Calculated properties

compound, symmetry, method, result
C10H6AgNO2, #2, r2SCAN+rVV10 shifted to the HSE06 gap, n(0) 1.92; ion-clamped dielectric constant 3.70; index of refraction n for 589 nm light 2.00; long-wavelength Δn 0.562; double refraction for 589 nm light 0.647; reciprocal dispersive power 16
BaTb2PdO5, #127, r2SCAN shifted to the HSE06 gap, n(0) 2.15; ion-clamped dielectric constant 4.62; index of refraction n for 589 nm light 2.20; long-wavelength Δn 0.079; double refraction for 589 nm light 0.096; reciprocal dispersive power 29
K2TlI3, Immm, r2SCAN+rVV10 shifted to the HSE06 gap, n(0) 1.94; ion-clamped dielectric constant 3.75; index of refraction n for 589 nm light 2.02; long-wavelength Δn 0.039; double refraction for 589 nm light 0.061; reciprocal dispersive power 16
Fr2GeTe3O12, #166, r2SCAN shifted to the HSE06 gap, "n(0) 1.93; ion-clamped dielectric constant 3.74; index of refraction n for 589 nm light 1.99; long-wavelength Δn 0.040; double refraction for 589 nm light 0.040; E_onset (direct absorption, α = 1/μm) 2.97 eV"
La2IBr5, #6, r2SCAN+rVV10 shifted to the HSE06 gap, n(0) 2.07; ion-clamped dielectric constant 4.30; index of refraction n for 589 nm light 2.14; long-wavelength Δn 0.060; double refraction for 589 nm light 0.068; reciprocal dispersive power 23
Rb2KAgCl4, #63, r2SCAN+rVV10 shifted to the HSE06 gap, n(0) 1.62; ion-clamped dielectric constant 2.61; index of refraction n for 589 nm light 1.64; long-wavelength Δn 0.020; double refraction for 589 nm light 0.024; reciprocal dispersive power 40
CdGaSbS, R3m, r2SCAN+rVV10 shifted to the HSE06 gap, "n(0) 2.95; ion-clamped dielectric constant 8.69; index of refraction n for 589 nm light 3.35; long-wavelength Δn 0.186; double refraction for 589 nm light 0.199; E_onset (direct absorption, α = 1/μm) 1.70 eV"
KCu2HfBr8, #2, r2SCAN+rVV10 shifted to the HSE06 gap, "n(0) 2.25; ion-clamped dielectric constant 5.05; index of refraction n for 589 nm light 1.86; long-wavelength Δn 0.476; double refraction for 589 nm light 0.592; E_onset (direct absorption, α = 1/μm) 0.95 eV"
RaFe2AmO5, P4/nmm, r2SCAN+U shifted to the HSE06 gap, "n(0) 2.17; ion-clamped dielectric constant 4.73; index of refraction n for 589 nm light 2.27; long-wavelength Δn 0.011; double refraction for 589 nm light 0.037; E_onset (direct absorption, α = 1/μm) 2.41 eV"
CaY2Te4, #10, r2SCAN+rVV10 shifted to the HSE06 gap, "n(0) 2.72; ion-clamped dielectric constant 7.38; index of refraction n for 589 nm light 3.16; long-wavelength Δn 0.151; double refraction for 589 nm light 0.349; E_onset (direct absorption, α = 1/μm) 2.46 eV"
FeSc2NpO8, #65, r2SCAN+U shifted to the HSE06 gap, "n(0) 2.29; ion-clamped dielectric constant 5.22; index of refraction n for 589 nm light 2.43; long-wavelength Δn 0.247; double refraction for 589 nm light 0.283; E_onset (direct absorption, α = 1/μm) 2.54 eV"
SrPdWO6, #149, r2SCAN shifted to the HSE06 gap, n(0) 2.25; ion-clamped dielectric constant 5.08; index of refraction n for 589 nm light 2.38; long-wavelength Δn 0.264; double refraction for 589 nm light 0.325; reciprocal dispersive power 13
RbK2PuF6, #14, r2SCAN shifted to the HSE06 gap, n(0) 1.43; ion-clamped dielectric constant 2.05; index of refraction n for 589 nm light 1.44; long-wavelength Δn 0.012; double refraction for 589 nm light 0.013; reciprocal dispersive power 69
Lu6Si4O17, #13, r2SCAN shifted to the HSE06 gap, n(0) 1.78; ion-clamped dielectric constant 3.15; index of refraction n for 589 nm light 1.79; long-wavelength Δn 0.019; double refraction for 589 nm light 0.020; reciprocal dispersive power 63
silver tellurite (Ag2TeO3), #14, r2SCAN shifted to the HSE06 gap, n(0) 2.22; ion-clamped dielectric constant 4.93; index of refraction n for 589 nm light 2.31; long-wavelength Δn 0.060; double refraction for 589 nm light 0.067; reciprocal dispersive power 17
C8H8Br2CoN4, #98, r2SCAN+rVV10 shifted to the HSE06 gap, n(0) 1.77; ion-clamped dielectric constant 3.13; index of refraction n for 589 nm light 1.81; long-wavelength Δn 0.008; double refraction for 589 nm light 0.009; reciprocal dispersive power 28